* ScMnPdPt [F-43m]: DFT-r2SCAN lightness (L*) 71, CIELAB a* 9, b* 10, chroma in the CIE L*a*b* colour space 13
* Mg2In6Bi [C2/m]: DFT-r2SCAN lightness (L*) 95, CIELAB a* 0.00, b* 0.00, chroma in the CIE L*a*b* colour space 0.00
* NiAu3As8 [R-3]: DFT-r2SCAN lightness (L*) 81, CIELAB a* 0.00, b* -1, chroma in the CIE L*a*b* colour space 1
* Mn6FePt [P4/mmm]: DFT-r2SCAN lightness (L*) 77, CIELAB a* 0.00, b* -1, chroma in the CIE L*a*b* colour space 1
* NiAl [C2/m]: DFT-r2SCAN lightness (L*) 70, CIELAB a* 1, b* -2, chroma in the CIE L*a*b* colour space 2
* Ag2AsS2 [C2/m]: DFT-r2SCAN lightness (L*) 54, CIELAB a* 4, b* -5, chroma in the CIE L*a*b* colour space 6
* YNiAl6 [P4/mmm]: DFT-r2SCAN lightness (L*) 80, CIELAB a* 1, b* -1, chroma in the CIE L*a*b* colour space 1
* Li3Tl [Fm-3m]: DFT-r2SCAN lightness (L*) 87, CIELAB a* 6, b* 41, chroma in the CIE L*a*b* colour space 42
* RuSbP [P2_1/c]: DFT-r2SCAN lightness (L*) 70, CIELAB a* 0.00, b* -2, chroma in the CIE L*a*b* colour space 2
* SrPd2Si2 [P4/nmm]: DFT-r2SCAN lightness (L*) 85, CIELAB a* 0.00, b* 12, chroma in the CIE L*a*b* colour space 12
* Mg4AgSn [C2/c]: DFT-r2SCAN lightness (L*) 90, CIELAB a* 0.00, b* -1, chroma in the CIE L*a*b* colour space 1
* Ag2Au3Sn [Cmmm]: DFT-r2SCAN lightness (L*) 89, CIELAB a* -4, b* 7, chroma in the CIE L*a*b* colour space 8
* PrTl3 [Pm-3m]: DFT-r2SCAN lightness (L*) 87, CIELAB a* -3, b* 8, chroma in the CIE L*a*b* colour space 8
* RbB6 [Pm-3m]: DFT-r2SCAN lightness (L*) 31, CIELAB a* 51, b* -27, chroma in the CIE L*a*b* colour space 58
* Ag4ZnGa3 [Immm]: DFT-r2SCAN lightness (L*) 92, CIELAB a* 0.00, b* 0.00, chroma in the CIE L*a*b* colour space 1
* ZrTi2Ni4P4 [Pm]: DFT-r2SCAN lightness (L*) 76, CIELAB a* 0.00, b* 2, chroma in the CIE L*a*b* colour space 2